Computed values

Crystal  Space group  Case  Functional  Remark  Result
H-covered Si(110) with one adatom bound to each topmost Si  -  etch step (*Si)(*SiH)2Si(OCH3) + H2O(g) → (*Si)(*SiH)Si(OCH3)(OH) + *SiH2 (H2O breaking the Si-Si chain bond), A_cell = 1.25 nm²  RPBE//r2SCAN+rVV10  r2SCAN+rVV10 missed its lab check on barriers  energy barrier from the adsorbed reactants to the transition state 2.25 eV; TS energy relative to isolated reactants 2.33 eV; reverse activation energy 1.26 eV; ΔE‡_overall (maximum of E_j − E_i with state j after state i) 2.33 eV
SnO(001) with an amorphous Al2O3 overlayer  -  Sn atom (bonded to 4 O at 2.06 to 2.14 Å and 1 Al at 2.66 Å; 1.9 Å from the defect's centre; 2.0 Å into the SnO from the interface) at a regular Sn-Al bond with added H (charge +1; 0.3 Å into the SnO from the interface) in a stack  r2SCAN ΔSCF on HSE06+D3(BJ) geometries  atoms' shifts narrowly missed their lab check; one small model of the interface; the passivant doesn't stay bonded at the defect; the named bond stays whole, and another breaks  Sn 3d binding energy shift referenced to the average in the interior of defect-free SnO 0.70 eV
product complex formed when V(N(CH3)2)4 is protonolyzed by N2H4 in the gas phase to V(N(CH3)2)3(NH2NH) and HN(CH3)2  -  doublet state  ωB97M-V//ωB97X-D3(BJ)  not checked against measurements  enthalpy relative to the separated reactants at 298 K -32.2 kJ mol⁻¹
H3PO4-mediated Sc–O bond scission in the Sc2O3 model cluster Sc(OH)2(H2O)-OSc(OH)2(H2O) in water  -  1 M etchant, 3 more waters treated explicitly, bond from the metal to the incoming group forms first  PBE0-D3(BJ)/SMD//B3LYP-D4  this method missed its lab check; a structure keeps a stray imaginary mode; includes the metal's uptake of water; the metal may hold too few waters; forms with a further bridge, which can be much lower, were left out  Gibbs free energy of the reactant complex relative to the separated reactants at 25 °C -106.6 kJ mol⁻¹
Ge(100)-(2×1), with one OH and one H on each dimer, and every OH on the same side of the row  -  etch step (*Ge)2(*GeH)Ge(OH) + HCl(g) → (*Ge)2GeCl(OH) + *GeH2 (HCl breaking the Ge-Ge dimer bond), at the Ge that starts bonded to O at 1.80, Ge at 2.44, Ge at 2.45 and Ge at 2.51 Å, whose 2.51 Å bond breaks, 1.28 nm² cell  transition-state theory on rev-vdW-DF2//r2SCAN+rVV10  r2SCAN+rVV10 missed its lab check on barriers; a higher saddle may lie on the way; a lower path may exist; a proton is already shared or passed in the adsorbed state  decadic logarithm of the barrier-crossing rate constant in s⁻¹ from the adsorbed state at 25 °C -11.0; decadic logarithm of the barrier-crossing rate constant in s⁻¹ from the adsorbed state at 250 °C -0.5; decadic logarithm of the barrier-crossing rate constant in s⁻¹ from the adsorbed state at 600 °C 5.2
zircon-type ZrSiO4  -  silicon-site aluminum (Al(Si)), charge +1, spin 1, about C2 symmetry, nucleus: Zr with 8 O at 2.06 to 2.30 Å, 2.22 Å from the atom with the most spin, mean of 2 alike  PBEsol on HSE06 geometries  a lower, rearranged state exists; not a gapped ground state in this method; the isotropic part lacks core polarization  b(⁹¹Zr) (axial hf coupling, A∥ = a + 2b) 0.14 MHz
ferroelectric LiTaO3  -  lithium-site vanadium  DD-RSH-CAM  this method missed its lab check on levels  PL band width W(300 K) for electron capture by the +3 state 0.81 eV
cubic (B1) Al0.75Sc0.25N with 2.08% cation-site Be and 2.08% anion-site O substitution  -  unstressed, disorder represented by a single Al35Sc12BeN47O quasirandom cell  r²SCAN  the same calculation in HSE06 missed its lab check  calculated electronic band gap (counting any defect levels) 2.3 eV
amorphous oxide with a metal composition of In:Ga:Zn = 1:2:1  -  O atom (neighbours Ga at 1.89 Å (which has 4 O), Ga at 1.92 Å (3 O), Ga at 1.98 Å (5 O); 2.08 Å from the defect) at an O vacancy with one H 2.4 Å away (charge -1; as H on metal; the missing O was bonded to 3 Ga; the metals nearest to the vacant site are Ga at 1.4 Å, Zn at 2.0 Å, Ga at 2.3 Å, Zn at 3.0 Å and Ga at 3.2 Å)  LAK on r2SCAN geometries  such values missed their lab check; a learned potential made the glass; metals trap two of the electrons, and in HSE06 such forms are almost never as stable as charge +1  electric quadrupole coupling constant C_Q of the O-17 nucleus 5.08 MHz; asymmetry parameter of the nuclear quadrupole interaction 0.55
α-cristobalite SiO2(101) bearing 4.9 single silanols per nm² plus 4.9 added HCl per nm²  -  one impact of a neutral 50 eV Ar atom, normal incidence, aimed 0.1 Å from the highest Si atom, on a line passing 1.42 Å from Cl 2.3 Å above the top and 0.07 Å from H 0.8 Å above the top, slab at 0 K  r²SCAN  not checked against measurements; a longer run might end differently; one trajectory, not a mean  lasting ΔE: relaxed slab with Ar and whatever it lost, at rest, minus pristine slab and free Ar 4.89 eV
a single Ag adatom on Ir(110)  -  -  r2SCAN+rVV10  this method missed its lab check on metal adatoms; the program warned about an electronic state; the slab's magnetism may be an artefact  E_ads (vs. isolated atom, negative = bound) -3.483 eV
wurtzite GaN  No. 186  germanium-lithium pair (Ge(Ga)–Li(Ga)), net spin moment: 1 μB for charge 0, 0 μB for charge -1  DD-r2SCAN  such values missed their lab check  PL band width W(0 K) for electron capture by the 0 state 0.48 eV
gas-phase dissociative electron attachment e⁻ + YEt2(NH2) → YEt2⁻ (rearranged) + NH2  -  -  r2SCAN-D4//ωB97X-D3(BJ)  not checked against measurements  E_th (thermochemical, 0 K) 3.49 eV
amorphous oxide with a metal composition of In:Ga:Zn = 3:2:1  -  O atom (bonded to 2 In and 1 Ga; 1.95 Å from the defect) at interstitial H (charge -1; as a hydroxyl; nearest metals Ga at 2.4 Å, In at 2.8 Å, In at 3.0 Å, In at 3.2 Å and Ga at 3.2 Å)  LAK on r2SCAN geometries  such values missed their lab check; a learned potential made the glass; it may ionize in a larger cell; metals trap two of the electrons, and in HSE06 such forms are almost never as stable as charge +1; includes a lasting rearrangement of the glass  electric quadrupole coupling constant C_Q of the O-17 nucleus 3.50 MHz
HfAl2O5 glass  -  reaction Al-O + H2 → Al-H + H-O of one molecule with one Al-O bond, one representative bond, r = 1.79 Å, attacked atom Al (neighbors O ×4), leaving atom O (neighbors Al ×2, Hf ×2, angles to the bond 107°/109°/110°)  PBE0-D3(BJ) on r2SCAN+rVV10 geometries  a learned potential made the glass; the attacked bond doesn't fully break  calculated Γ-point band gap of the cell at the transition state 6.15 eV; calculated HOMO–LUMO gap of the product cell at Γ 5.92 eV
adsorbate-free monoclinic HfO2(-111)  -  band of the skeletal bend at Si bonded to two C, N and O (mixed with the skeletal bend at Hf bonded to N and six O; the lower in wavenumber of 2 such; one mode per cell) at the reacting site after the step SiMe2(NMe2)2 → SiMe2(NMe2)* + NMe2*, 1.3 nm² per periodic cell  PBEsol  not checked against measurements; the product may have lower forms; less sure, as it couples to atoms that were held  infrared intensity I_⊥ (per cell, field perpendicular to the surface plane) 0.2 km/mol
C  No. 227  magnesium-vacancy complex (Mg(C)–V(C)), net spin moment: 2 μB for charge -2, 1 μB for charge -3  DD-r2SCAN  an unsure charge correction  trap level E_t − E_v (2-/3-) 4.35 eV; trap depth E_c − E_t (2-/3-) 1.24 eV
gaseous NbF5(py)  -  name: pentafluoro(pyridine)niobium  r2SCAN-D4//ωB97X-D3(BJ)  not checked against measurements  vertical ionisation energy (VIE) 10.52 eV; ionization energy (adiabatic) 10.13 eV; electron affinity (vertical) 1.09 eV; EA_ad 1.14 eV; first VDE of the corresponding monoanion 1.69 eV
amorphous InGaZnO4 surface carrying 6.9 × 10¹⁴ OH/cm²  -  band of the symmetric Si-Cl stretch of Cl bonded to Si (mixed with the skeletal bend at Si bonded to two Cl, O and Si; the 3rd highest in wavenumber of 3 such; one mode per cell) at the reacting site before the step O-H* + O-Si(SiCl3)Cl2* → (O)2Si(SiCl3)Cl* + HCl (earlier: Si2Cl6 binds at O-H and loses Cl as HCl; SiCl3 = trichlorosilyl), 1.2 nm² per periodic cell  PBEsol  not checked against measurements; one small patch, and a learned potential made the glass  infrared intensity I_⊥ (per cell, field perpendicular to the surface plane) 17 km/mol
3-atom indium cluster on oxygen-covered W(110) (1/2 monolayer, three-fold hollows, 2×1)  -  lowest-energy isomer identified, without surface reaction  RPBE  the same calculation in r2SCAN+rVV10 missed its lab check  energy per atom to break the cluster up completely into isolated adatoms on the surface -0.01 eV; energy required to detach a single atom from the cluster onto the bare surface as an isolated adatom -0.03 eV; per-atom atomisation energy of the adsorbed cluster into gas-phase atoms, leaving the clean slab 2.07 eV
single Si vacancy in the near-interface region of Al2O3 on (001)-oriented Si  -  1.8 Å into the Si from interface 2, the lower (001) face of Si against Al2O3, at a site bonded to 4 Si  HSE06  one site in one model; one charge is only metastable; the defect moves or rebonds away from this site; includes a wider rearrangement of the stack; not converged with the cell's size; this method missed its lab check  (+2/0) charge transition level above the Si VBM -0.17 eV; E_C − E_t (+2/0, Si) 1.30 eV; E(+2/0) − E_V, with E_V of amorphous Al2O3 3.25 eV; E_c − E(+2/0), amorphous Al2O3 2.19 eV
clean MgO(100)  -  adsorbed product of the step AlMe3 → AlMe2* + Me*, at a coverage of 0.71/nm²  r2SCAN on r2SCAN+rVV10 geometries  the product may have lower forms  vacuum-level shift upon adsorption (vs. the adsorbate-free surface) 0.98 eV
splitting of surface-bound SiH3Cl into adsorbed SiH2Cl and one hydrogen adatom on the silicon-terminated (10-12) face of NbSi2 precovered with 5.2 iodine atoms per square nanometer  -  slab cell with a surface area of 1.53 nm²  optB88-vdW//rev-vdW-DF2  the same calculation in rev-vdW-DF2 missed its lab check on clean surfaces' barriers; the saddle has no imaginary mode on a rigid slab; the layer rearranges into a higher form than its reference, and a lower one may exist; getting through the layer probably has a higher barrier; it binds differently on the clean surface  ΔΔE_TS (covered − clean, each vs. gas phase) 0.55 eV
zinc blende CdTe  No. 216  fluorine-vacancy pair (F(Te)–V(Cd)), charge -1, Cs symmetry, atom: the defect's F, with 2 Cd as neighbours  r²SCAN  -  on-site IFC along the stiffest principal axis (rest of the lattice fixed) 7.88 eV/Å²; middle eigenvalue of the on-site force-constant matrix with all other atoms held fixed 1.88 eV/Å²; on-site force constant along the softest direction (all other atoms fixed) 0.95 eV/Å²